crystal & space group & system & theory & remark & E_vac − E_CBM [eV] \\
\hline
InGaS2 & P63mc & sheet, 1 layer & RPBE+D3 & doubtful & 4.44 \\
NaH & Fm-3m & (110) surface, 3.4 Å film & revPBE & - & 1.24 \\
rhombohedral Na2ClBr & R-3m & (11-20) surface, 11.9 Å slab & PBE+D4 & - & 1.99 \\
trigonal Sc2InGaO6 & P-3m1 & (10-10) surface, 5.8 Å slab & HSE06 & - & 4.02 \\